Formula  Symmetry  Case  Functional  Result
rhombohedral Hf2V3N5  R-3m  -0.8% (0001) biaxial strain  SevenNet-l3i5 (machine-learned potential)  cell volume per atom 9.8 Å³/atom
tetragonal RuCuAl4  P4/mmm  -  DFT-PBEsol  density 4.590 g/cm3; nearest-neighbor distance averaged over all atoms 2.521 Å; lattice constant a 4.273 Å; unit-cell parameter c 5.401 Å; ⟨d⟩ from the Ru site to its 10 NNs 2.554 Å